{"formula": "CTe2", "sg": "P-3m1, no. 164", "xc": "HSE06", "computed energy band gap [eV]": 0.0}
{"formula": "Sc5Ga3N8", "sg": "C222", "xc": "HSE06", "computed energy band gap [eV]": 2.2}